Simulation summary

Within transition-state theory on rev-vdW-DF2//r2SCAN+rVV10, the reaction O-H* + RuCp2 → O-Ru(C5H5)* + CpH (RuCp2 = bis(cyclopentadienyl)ruthenium) at a full inhibitor layer of acetic acid (bound by AcOH + OH* → C2H3O2* + H2O; 3.4 per nm²) on amorphous SiO₂ film surface with an areal OH density of 4.1/nm² (lateral cell area 1.45 nm², under 10 Pa of gas) (remark: not checked against measurements; an unconfirmed saddle; one patch of a glass that a learned potential made; the separated products may be too high; the slab has a lower form; with estimated vibrations) is found to have a log10 of the net rate per site in s⁻¹, ignoring competing reactions (150 °C) of -32.8, a log10 of the net rate per site in s⁻¹, ignoring competing reactions (250 °C) of -26.7 and a log10 of the net rate per site in s⁻¹, ignoring competing reactions (350 °C) of -22.5.
the Na–Ti pair (neutral atoms, isolated) (different orbitals for different spins, lowest state found) was studied in scalar-relativistic LDA (remark: unlike r2SCAN's), where its net number of unpaired spins (0.15 Å apart) equals 1.
the first intermediate in the aqueous cleavage of the Ge-Ge bond of GeH(OH)2-GeH3 (a cluster model of germanium) by HF (3 further explicit waters, etchant at 1 mol/L, associative path; at this point: adduct) was studied in ωB97M-V/SMD//B3LYP-D4, where its Ge-Ge Wiberg bond order (bond to the leaving group) equals 0.93, its intrinsic atomic orbital charge on the central Ge equals 1.08 e, its intrinsic atomic orbital charge on the leaving Ge equals 0.24 e and its Ge-F Wiberg bond order (new bond) equals 0.37.
Within r2SCAN+rVV10, the etch step (*N)2(*NH)Si(OH) + H2O(g) → (*N)2Si(OH)2···*NH2 (H2O adding across the Si-N back bond (to *NH)) on (0001) surface of β-Si₃N₄ terminated by NH₂ (6.0 nm⁻²) and NH (6.0 nm⁻²) (lateral cell size: 1.50 nm²) (remark: this method missed its lab check on barriers) is found to have an activation barrier (from the adsorbed state) of 1.99 eV, a transition-state energy (relative to the separated reactants) of 1.43 eV and a reverse barrier of 0.47 eV.